DFT results

r2SCAN+rVV10 predicts that the band of the antisymmetric In-C stretch of CH3 bonded to In (one mode per cell) at the reacting site after the step O-H* + InMe3 → O-InMe2* + CH4 on (101) surface of α-cristobalite SiO2 with 4.9 Q³ silanols/nm² (simulation cell of 1.6 nm²) (remark: the product may have lower forms) has a mean internuclear distance r of the bonds taking part in the stretch of 2.139 Å and a bond-projected interatomic force constant in Cartesian coordinates of 10.4 eV/Å².
rev-vdW-DF2 predicts that the band of the symmetric Si-Cl stretch of Cl bonded to Si (mixed with the Si-Si stretch of Si bonded to three Cl and Si; one mode per cell) at the reacting site after the step SiHCl3(g) → SiCl3* + H* (at two bonded surface atoms (bare Si and bare Si)) on Si(110) with adsorbed H covering the rest of the surface (simulation cell of 1.3 nm²) (remark: the product may have lower forms) has a mean internuclear distance r of the bonds taking part in the stretch of 2.070 Å.
PBEsol predicts that the band of the antisymmetric N-H stretch of weakly hydrogen-bonded NH2 bonded to Si (one mode per cell) at the reacting site before the step N-H* + SiH2I2 → N-SiH2I* + HI on (0001)-oriented β-Si3N4 with 6.0 NH2 and 6.0 NH surface species per nm² (simulation cell of 1.5 nm²) has a mean internuclear distance r of the bonds taking part in the stretch of 1.023 Å.